tetragonal ordered Ni3Ge0.5Si0.5 (P4/mmm) by r2SCAN (remark: doubtful: the average over energy may be far from the value at the Fermi level itself, and can even change the other way) → electronic DOS in a window of about ±0.2 eV centered on the Fermi energy 0.469 states/eV per atom
ReMoS4, isolated sheet, in-plane uniaxial ε = +0.5%, ⊥ shortest lattice translation by MS2 → electronic DOS in a window of about ±0.2 eV centered on the Fermi energy 0.541 states/eV per atom
hexagonal Pb2CoLi6 (P-62m) by PBE → electronic DOS in a window of about ±0.2 eV centered on the Fermi energy 0.626 states/eV per atom, spin polarisation in the vicinity of the Fermi level -57.20 %, largest on-site spin moment 1.429 μ_B
L12 Ni3Pd by PBE → electronic DOS in a window of about ±0.2 eV centered on the Fermi energy 1.686 states/eV per atom, average v_F 2.522 10⁵ m/s, spin polarisation in the vicinity of the Fermi level -79.00 %, Voigt–Reuss–Hill shear modulus 82.34 GPa, E_Hill 215.1 GPa, C11 256.2 GPa
Zn3SSeTe (P3m1) by LDA+SOC → electronic DOS in a window of about ±0.2 eV centered on the Fermi energy 0.248 states/eV per atom
tetragonal Pt6FeMn (P4/mmm) by r2SCAN → electronic DOS in a window of about ±0.2 eV centered on the Fermi energy 0.637 states/eV per atom, spin polarisation in the vicinity of the Fermi level 8.65 %, largest on-site spin moment 4.087 μ_B
LiCo2GaO4 (C2/m), at 16 GPa by r2SCAN+SOC → electronic DOS in a window of about ±0.2 eV centered on the Fermi energy 0.842 states/eV per atom
trigonal MoSiC2 (P3m1), at 16 GPa by PBE → electronic DOS in a window of about ±0.2 eV centered on the Fermi energy 0.401 states/eV per atom
monoclinic B3AlAs2Bi2 (Cm) by PBE → electronic DOS in a window of about ±0.2 eV centered on the Fermi energy 0.188 states/eV per atom
Ni2NF (R3m) by r2SCAN → electronic DOS in a window of about ±0.2 eV centered on the Fermi energy 0.734 states/eV per atom, average v_F 1.916 10⁵ m/s, spin polarisation in the vicinity of the Fermi level -34.59 %, largest on-site spin moment 0.726 μ_B
cubic TiN (Fm-3m), keeping the InN lattice by PBEsol → electronic DOS in a window of about ±0.2 eV centered on the Fermi energy 0.635 states/eV per atom, average v_F 5.151 10⁵ m/s, C12 43.06 GPa, C44 116.5 GPa
orthorhombic Ni5PtFe2 (Pmmm) by PBEsol → electronic DOS in a window of about ±0.2 eV centered on the Fermi energy 0.811 states/eV per atom, spin polarisation in the vicinity of the Fermi level -58.16 %, largest on-site spin moment 2.899 μ_B
orthorhombic PtTiSiGe (Pmn21), uniaxial strain ε = +2% along [100] by r2SCAN (remark: doubtful: the average over energy may be far from the value at the Fermi level itself, and can even change the other way) → electronic DOS in a window of about ±0.2 eV centered on the Fermi energy 0.348 states/eV per atom
Ge2Ga2Te5 (R3m), -0.75% biaxial strain in the (0001) plane by rev-vdW-DF2 (remark: doubtful) → electronic DOS in a window of about ±0.2 eV centered on the Fermi energy 0.297 states/eV per atom
cubic PdBe5 (F-43m), -0.5% (110) biaxial strain by PBE → electronic DOS in a window of about ±0.2 eV centered on the Fermi energy 0.150 states/eV per atom, ΔE vs. the undeformed cell 0.523 meV per atom, average in-plane normal stress (+ tensile, − compressive) -1.848 GPa
rutile IrO2, +2% (110) biaxial strain by MS2 → electronic DOS in a window of about ±0.2 eV centered on the Fermi energy 0.517 states/eV per atom